Calculated properties

| Formula | Symmetry | Theory | Density of states within about 0.2 eV of the Fermi level [states/eV per atom] |
|---|---|---|---|
| Hf4O | Pm-3m | sX-LDA | 0.624 |